{"compound": "free-standing (111) slab of nonpolar orthorhombic (Pbcn) ZrO2 with 8 cation layers", "system": "indices based on a 5.0 × 5.6 × 5.2 Å unit cell, bare surfaces", "method": "r²SCAN+rVV10", "remark": "not checked against measurements", "energy of the crystal that it was cut from relative to the bulk monoclinic (P21/c) phase [meV per cation]": 142.5}
{"compound": "Pca2_1 HfO2 (001) slab in vacuum (6 cation layers)", "system": "c is the polar axis, NH on O sites at 1 per 26 Å² on each surface, faces assigned from the as-cleaved polarization", "method": "r²SCAN on r²SCAN+rVV10 geometries", "remark": "not checked against measurements", "energy of the crystal that it was cut from relative to the bulk monoclinic (P21/c) phase [meV per cation]": 61.7}
{"compound": "Pca2_1 Hf0.5Zr0.5O2 (001) slab in vacuum (6 cation layers)", "system": "polar axis c, Hf and Zr in alternate planes, with 2 × (F⁻ added on the positive face and O replaced by F on the negative face) per 26 Å² cell, faces named by its polarization as cut", "method": "PBEsol on r²SCAN+rVV10 geometries", "remark": "not checked against measurements", "energy of the crystal that it was cut from relative to the bulk monoclinic (P21/c) phase [meV per cation]": 55.8}